DFT results

r²SCAN+U run on La4MnSi3O13 (space group P6_3) finished: per-axis rms displacement of La atoms from equilibrium at 0 K = 0.033 Å, per-axis rms displacement of Mn atoms from equilibrium at 0 K = 0.046 Å, per-axis rms displacement of Si atoms from equilibrium at 0 K = 0.041 Å, per-axis rms displacement of O atoms from equilibrium at 0 K = 0.059 Å
r2SCAN run on half-Heusler YNiBi (remark: signs depend on the cell's orientation) finished: electro-optic tensor element r41 = 7.36 pm/V